Simulation summary

compound & symmetry & system & method & remark & result \\
\hline
AlN & F-43m & in tension along [100], other stresses relaxed & r²SCAN & past the first instability in r2SCAN & transverse strain perpendicular to the loading direction and to [010] at 22.5% tensile strain -4.3 %; transverse strain perpendicular to the loading direction and to [010] at 25% tensile strain -4.4 %; transverse strain perpendicular to the loading direction and to [010] at 27.5% tensile strain -4.5 %; transverse strain perpendicular to the loading direction and to [010] at 30% tensile strain -4.5 %; transverse strain perpendicular to the loading direction and to [010] at 32.5% tensile strain -4.4 %; transverse strain perpendicular to the loading direction and to [010] at 35% tensile strain -4.3 % \\
TiAl (titanium monoaluminide) & P4/mmm & L1₀, compressive loading along [110], remaining stress components relaxed to zero & r²SCAN & - & lateral strain in the [001] direction at 0.8% axial compression 0.3 %; lateral strain in the [001] direction at 2% axial compression 0.8 %; lateral strain in the [001] direction at 4% axial compression 1.6 %; lateral strain in the [001] direction at 6% axial compression 2.4 %; lateral strain in the [001] direction at 8% axial compression 3.2 %; lateral strain in the [001] direction at 10% axial compression 4.2 % \\
Mo (molybdenum) & Im$\bar{3}$m & ordered alloy formed by replacing 1 out of every 16 Mo atoms with Si, neutral Mo$_{15}$Si supercell, space group Pm-3m, uniaxial tension along [100], transverse stresses relaxed & r²SCAN & - & transverse strain perpendicular to the loading direction and to [010] at 1% tensile strain -0.3 %; transverse strain perpendicular to the loading direction and to [010] at 2.5% tensile strain -0.7 %; transverse strain perpendicular to the loading direction and to [010] at 5% tensile strain -1.3 %; transverse strain perpendicular to the loading direction and to [010] at 7.5% tensile strain -2.0 %; transverse strain perpendicular to the loading direction and to [010] at 10% tensile strain -2.8 %; transverse strain perpendicular to the loading direction and to [010] at 12.5% tensile strain -3.6 % \\
Cu & Fm-3m & ordered alloy with Te on 1 of 16 Cu sites, neutral Cu15Te cell of symmetry Im-3m, in tension along [110], other stresses relaxed & r²SCAN & - & transverse strain perpendicular to the loading direction and to [001] at 10% tensile strain 2.6 % \\